{"formula": "dinickel boride", "sg": "I4/mcm", "case": "(100) facet, 4.9 Å thick layer", "xc": "DFT (PBEsol)", "work function [eV]": 4.46}
{"formula": "MoSSe", "case": "arsenic substitutional on sulfur (As_S) in a sheet, 8.33% As-doped", "xc": "PW91", "remark": "doubtful", "work function [eV]": 5.24}